Calculated properties

With r2SCAN+rVV10, we obtain for K$_{2}$LiInP$_{2}$ (space group Ibam, #72) a net magnetization of 0.00 μB per atom.

With r2SCAN+rVV10, we obtain for Rb$_{2}$Ac$_{3}$AsS$_{4}$ (space group R$\bar{3}$m, #166) (remark: the crystal is unstable) a decomposition energy for release of solid S of 3.83 eV per S atom.

With DFT-r2SCAN, we obtain for Ta$_{3}$Mn$_{2}$SiC (space group Fd$\bar{3}$m, #227) a mean atomic volume of 13.3 Å3/atom.

Calculations on TlAuSe$_{3}$ (space group C2/c, #15) with vdW-DF3-opt2 yield a formation energy of -0.09 eV/atom.

With DFT-r2SCAN, we obtain for Ba$_{2}$Ca$_{5}$LaRu (space group Cmcm, #63) a ρ$_{calc}$ of 3.11 g cm⁻³, an energy relative to competing phases of 12 meV per atom, a cohesive energy (E$_{coh}$) of 2.80 eV/atom and a DOS at E$_{F}$ of 1.01 per eV per atom.

Calculations on CuCrO$_{4}$ (space group Cmcm, #63) (metal: Li) with r2SCAN+U yield a reduction limit V$_{red}$ (vs. Li) of 3.89 V and a gravimetric lithium storage capacity in the initial reduction step of 149 mAh/g.

With DFT-PBE, we obtain for Cs$_{2}$SrOsO$_{6}$ (space group Fm$\bar{3}$m, #225) a formation energy of -1.69 eV/atom.

Calculations on Ir3CuSn4 (space group I-42m) with DFT-r2SCAN yield a net magnetization of 0.00 μB per atom.

Calculations on Co$_{3}$Se$_{2}$S (space group Cmme, #67) with DFT-r2SCAN yield a mean atomic volume of 18.4 Å3/atom.

Calculations on SnVF$_{8}$ (space group C2/m, #12) with DFT-HSE06 yield a calculated bandgap energy of 4.12 eV.

Calculations on CaNi2Ge2 (space group I4/mmm) with DFT-r2SCAN yield a formation energy of -0.56 eV/atom.

With DFT-r2SCAN, we obtain for ThTiO4 (space group I41/amd) a net magnetization of 0.00 μB per atom.